First-principles data

C on O's site near the interface of amorphous SiO2 on amorphous InGaZnO4, 1.2 Å into the amorphous SiO2 from interface 1 / r2SCAN (remark: one site in one model; one charge is only metastable; includes a wider rearrangement of the stack; an unsure charge correction; the same calculation in HSE06 missed its lab check) / trap energy E_T − E_V for the +4/+2 transition, with respect to the a-InGaZnO4 valence band 1.56 eV